Calculations on Ta17Se3S4 (space group C2/m) (anion: S) with r²SCAN+rVV10 yield a reaction energy for hydrolysis to H₂S of -1.22 eV per H₂O.
Calculations on SrRuO3 (space group C2221) with r2SCAN meta-GGA yield an enthalpy of formation of -2.02 eV/atom.
Calculations on EuZn7V16O48 (space group C2/m) with HSE06 hybrid DFT yield a calculated VBM–CBM gap of 0.50 eV.
With r2SCAN meta-GGA, we obtain for tungsten sulfoselenide (WSeS) (space group Cm, No. 8) a volume of 20.5 Å3/atom.
With r²SCANh, we obtain for Ba₃₅GdGe₁₆O₄ (space group Pm, No. 6) (remark: the magnetic order is undecided) a magnetic moment of 0.14 μB/atom.
With HSE06 hybrid DFT, we obtain for ramsdellite titanium dioxide a magnetic moment of 0.00 μB/atom.
Calculations on Sr₄Bi₂Se (space group I-42d, No. 122) with HSE06 hybrid DFT yield a calculated direct band gap of 1.24 eV and a calculated E_g^SOC of 0.75 eV.
Calculations on GeV₂O₄(OH)₂ (space group Pnma, No. 62) with r²SCAN+U yield an enthalpy of formation of -1.97 eV/atom.
Calculations on BiSbSe₂S₂ (space group Cmc2₁, No. 36) with r²SCAN+rVV10 yield an energy barrier for interlayer sliding of 2.12 meV/Å² and a sliding barrier ΔE_slide (larger value if there are two inequivalent gaps) of 2.12 meV/Å².
With r2SCAN meta-GGA, we obtain for Li2Zn3SnS6 (space group P-421m) a magnetic moment of 0.00 μB/atom.
Calculations on K₂CuGaAs₂ (space group Ibam, No. 72) with r²SCAN+rVV10 yield a magnetic moment of 0.00 μB/atom.
With r²SCAN+rVV10, we obtain for a CuBe₂AlTe₄(101) slab (space group I-42m, No. 121) a specific surface energy of 0.64 J m⁻².
With r2SCAN meta-GGA, we obtain for MnIrPd (space group P4/nmm, No. 129) a bulk elastic modulus of 191 GPa.
Calculations on MgPdTeO6 (space group P321) with NEVPT2 yield a position of the ³T_2(³F) band of Ni²⁺ of 0.98 eV, a Ni²⁺ ³A_2 → ³T_1(F) transition energy of 1.67 eV and a Ni²⁺ ³A_2 → ³T_1(P) transition energy of 3.29 eV.
With r2SCAN meta-GGA, we obtain for the (111) surface of Fe3CoAl4 (space group P4/mmm) a workfunction of 4.12 eV.
With r2SCAN meta-GGA, we obtain for SrGa₂Si₂O₈ (space group P2₁/c, No. 14) an equilibrium crystal shape (ECS) elongation of 1.19, a particle flatness (Wulff model) of 1.24, a relative area of the most exposed facet family in the Wulff construction of 30 %, a mean specific surface energy of the Wulff polyhedron of 1.08 J m⁻², a 5 nm particle formation energy of -2.656 eV/atom and a sphericity of the equilibrium crystal shape of 0.88.